* Cs2NbBr2I4 (space group C2/m, monoclinic): DFT-PBEsol cell volume per atom 38.6 A^3/atom
* Be2Zn3SSe4 (space group Cm, monoclinic): DFT-r2SCAN ΔEf -0.90 eV/atom